First-principles data

formula	space group	case	theory	remark	isotropic ¹³⁹La hyperfine coupling a [MHz]	axial ¹³⁹La hyperfine coupling b (A∥ = a + 2b) [MHz]
hexagonal La2O3	P-3m1	Zr on La's site next to interstitial O, charge +2, spin 1/2, about C1 symmetry, nucleus: La with 7 O at 2.34 to 2.74 Å, 4.76 Å from the atom with the most spin	DD-PBE0 on HSE06 geometries	the isotropic part lacks core polarization	11.0	3.66